Within r²SCAN, Mo2AsP3 (Cm) is found to have an average Bader charge of Mo of 0.86 e, an average Bader charge of As of -0.23 e and an average Bader charge of P of -0.50 e. Bi3AuO7 (C2221, No. 20) was studied in r²SCAN, where its average Bader charge of Bi equals 2.01 e, its average Bader charge of Au equals 1.63 e and its average Bader charge of O equals -1.09 e. Within r²SCAN, NbCoPt2 (P4/mmm, No. 123) is found to have an average Bader charge of Nb of 1.54 e, an average Bader charge of Co of 0.19 e and an average Bader charge of Pt of -0.87 e. Pd5ZnAl4 (P4/mmm, No. 123) was studied in r²SCAN, where its average Bader charge of Pd equals -1.56 e, its average Bader charge of Zn equals 0.43 e and its average Bader charge of Al equals 1.85 e. Within r²SCAN, Ti5FeRh6 (Immm, No. 71) is found to have an average Bader charge of Ti of 1.47 e, an average Bader charge of Fe of 0.16 e and an average Bader charge of Rh of -1.26 e. Within r²SCAN, V4SnC2Sb (P-6m2, No. 187) is found to have an average Bader charge of V of 1.24 e, an average Bader charge of Sn of -0.60 e, an average Bader charge of C of -1.85 e and an average Bader charge of Sb of -0.66 e. Within r²SCAN, NaYb2TaO6 (Pmn21, No. 31) is found to have an average Bader charge of Na of 0.88 e, an average Bader charge of Yb of 2.17 e, an average Bader charge of Ta of 3.01 e and an average Bader charge of O of -1.37 e. Within r²SCAN, Ti3PtC (R-3c) is found to have an average Bader charge of Ti of 1.56 e, an average Bader charge of Pt of -2.51 e and an average Bader charge of C of -2.16 e. Within r²SCAN, AgAuZn (P63/mmc, No. 194) is found to have an average Bader charge of Ag of 0.09 e, an average Bader charge of Au of -0.64 e and an average Bader charge of Zn of 0.55 e. Within r²SCAN, CaCoHf2N4 (Cmcm, No. 63) is found to have an average Bader charge of Ca of 1.50 e, an average Bader charge of Co of 0.86 e, an average Bader charge of Hf of 2.34 e and an average Bader charge of N of -1.76 e. Within r²SCAN, Zr2Ga2Al (C2/m, No. 12) is found to have an average Bader charge of Zr of 1.28 e, an average Bader charge of Ga of -1.60 e and an average Bader charge of Al of 0.64 e. CsInHfF6 (P312, No. 149) was studied in r²SCAN, where its average Bader charge of Cs equals 0.95 e, its average Bader charge of In equals 0.95 e, its average Bader charge of Hf equals 2.89 e and its average Bader charge of F equals -0.80 e. Within r²SCAN, RbAuO2 (Cmcm, No. 63) is found to have an average Bader charge of Rb of 0.87 e, an average Bader charge of Au of 1.07 e and an average Bader charge of O of -0.97 e. CsMgScSe3 (P21/m, No. 11) was studied in r2SCAN+rVV10, where its average Bader charge of Cs equals 0.81 e, its average Bader charge of Mg equals 1.63 e, its average Bader charge of Sc equals 1.81 e and its average Bader charge of Se equals -1.42 e. Within r²SCAN, Y3CSe (C2/c) is found to have an average Bader charge of Y of 1.34 e, an average Bader charge of C of -2.43 e and an average Bader charge of Se of -1.59 e. Within r²SCAN, Sr2Cu2ZrS5 (C2/m, No. 12) is found to have an average Bader charge of Sr of 1.55 e, an average Bader charge of Cu of 0.47 e, an average Bader charge of Zr of 2.15 e and an average Bader charge of S of -1.24 e. Within r²SCAN, YHf5N6 (C2/m) is found to have an average Bader charge of Y of 1.76 e, an average Bader charge of Hf of 2.06 e and an average Bader charge of N of -2.01 e. Within r²SCAN, Nb6ZnIn (Cmmm, No. 65) is found to have an average Bader charge of Nb of 0.26 e, an average Bader charge of Zn of -0.72 e and an average Bader charge of In of -0.83 e. Within r2SCAN+rVV10, Tl2PtI5 (Fmmm) is found to have an average Bader charge of Tl of 0.57 e, an average Bader charge of Pt of 0.08 e and an average Bader charge of I of -0.24 e. LaMoN3 (Ama2, No. 40) was studied in r²SCAN, where its average Bader charge of La equals 2.05 e, its average Bader charge of Mo equals 2.27 e and its average Bader charge of N equals -1.44 e. TiFe6P4 (P-6m2) was studied in r²SCAN, where its average Bader charge of Ti equals 1.51 e, its average Bader charge of Fe equals 0.34 e and its average Bader charge of P equals -0.88 e. Within r²SCAN, CaMnIn5 (P4/mmm) is found to have an average Bader charge of Ca of 1.30 e, an average Bader charge of Mn of 0.24 e and an average Bader charge of In of -0.31 e. Within r²SCAN, Mg2Pd3Zn3 (Pmmm) is found to have an average Bader charge of Mg of 1.60 e, an average Bader charge of Pd of -1.05 e and an average Bader charge of Zn of -0.02 e. Zr6AgAu (Pm-3, No. 200) was studied in r²SCAN, where its average Bader charge of Zr equals 0.70 e, its average Bader charge of Ag equals -1.85 e and its average Bader charge of Au equals -2.37 e. Within r2SCAN+rVV10, Sr4La2Sb3O2 (I4/mmm, No. 139) is found to have an average Bader charge of Sr of 1.40 e, an average Bader charge of La of 1.64 e, an average Bader charge of Sb of -1.98 e and an average Bader charge of O of -1.47 e. FrZnAmSe3 (Cmcm) was studied in r2SCAN+rVV10, where its average Bader charge of Fr equals 0.81 e, its average Bader charge of Zn equals 0.74 e, its average Bader charge of Am equals 1.64 e and its average Bader charge of Se equals -1.06 e. Within r²SCAN, Ti2PtCu2AuZn2 (P-4m2, No. 115) is found to have an average Bader charge of Ti of 1.50 e, an average Bader charge of Pt of -1.57 e, an average Bader charge of Cu of -0.30 e, an average Bader charge of Au of -1.35 e and an average Bader charge of Zn of 0.26 e. Within r²SCAN, K2LiCdF6 (Fm-3m, No. 225) is found to have an average Bader charge of K of 0.90 e, an average Bader charge of Li of 0.92 e, an average Bader charge of Cd of 1.62 e and an average Bader charge of F of -0.72 e. Within r2SCAN+rVV10, C8H9NO6 (P-1) is found to have an average Bader charge of C of 0.72 e, an average Bader charge of H of 0.34 e, an average Bader charge of O of -1.24 e and an average Bader charge of N of -1.37 e. Pt2NiSn (P4/mmm, No. 123) was studied in r²SCAN, where its average Bader charge of Pt equals -0.65 e, its average Bader charge of Ni equals 0.22 e and its average Bader charge of Sn equals 1.08 e. CaIrSn (Pnma) was studied in r²SCAN, where its average Bader charge of Ca equals 1.38 e, its average Bader charge of Ir equals -1.64 e and its average Bader charge of Sn equals 0.26 e. Within r²SCAN, Sc4BiAsTe2 (P2/m, No. 10) is found to have an average Bader charge of Sc of 1.58 e, an average Bader charge of Bi of -1.59 e, an average Bader charge of As of -1.94 e and an average Bader charge of Te of -1.39 e.